First-principles data

[r²SCAN] AlNb8Sb5 [No. 97]: formation energy = -0.29 eV/atom
[r²SCAN] OsAs2Se [Pnnm]: lowest formation energy of an AB + BA antisite defect pair = 4.27 eV